| Crystal | Symmetry | Method | ⟨ε<sub>2</sub>^inter⟩ (λ = 800–2500 nm) | Spectrally averaged (700–1350 nm) volume-normalised absorption of a small nanosphere in water [μm² per μm³] | Spectrally averaged (400–700 nm) volume-normalised absorption of a small nanosphere in water [μm² per μm³] |
|---|---|---|---|---|---|
| InPb | I4<sub>1</sub>md | r²SCAN | 73.1 | 2.0 | 5.4 |
| Hf2Mo2C3 | C2/m | r²SCAN | 23.0 | 5.7 | 12.4 |
| Rh<sub>2</sub>Ir | Cmcm | r²SCAN | 98.0 | 1.4 | 6.6 |
| Mg6NiPd5 | P-3m1 | r²SCAN | 12.3 | 4.0 | 28.3 |
| Hg<sub>2</sub>In<sub>3</sub> | R-3m | r²SCAN | 28.3 | 1.6 | 9.7 |
| La<sub>4</sub>GeSe<sub>3</sub> | Pm-3m | r2SCAN+rVV10 | 10.0 | 15.2 | 20.1 |
| Pr2CuSn4 | Pnma | r²SCAN | 37.1 | 5.1 | 14.9 |
| Pd8SiS | P-4 | r²SCAN | 47.7 | 4.6 | 20.5 |
| Pr2NiSn4 | Pnma | r²SCAN | 35.8 | 5.6 | 14.3 |
| hexagonal Pd<sub>2</sub>Ge | P-62m | r²SCAN | 20.2 | 5.9 | 15.0 |
| MnHf2S4 | Fd-3m | r²SCAN | 11.3 | 21.0 | 10.8 |
| ZnTh<sub>6</sub>S<sub>4</sub> | Cmcm | r²SCAN | 47.8 | 4.4 | 31.5 |